PET-OMat-S (machine-learned potential) gives PbMgZn2Se2Te2 (Cm) (remark: without LO-TO splitting) a highest-frequency Γ mode without LO–TO splitting of 247 cm⁻¹.
HISS predicts that rhombohedral InCuSiGeO₆ (R3) has an excess enthalpy over a mechanical mixture of R3 CuInGe₂O₆ and R3 CuInSi₂O₆ of 3.810 meV atom⁻¹.
HSE06 hybrid DFT gives rhombohedral TaK₃SeTe₃ (R3m) ([11̄00] axis strained uniaxially by +0.8%) a volume per atom of 38.7 A^3/atom.
vdW-DF3-opt1 predicts that rhombohedral PbGe₂Si₃N₈ (R3̄m) has an E_f of -0.38 eV per atom.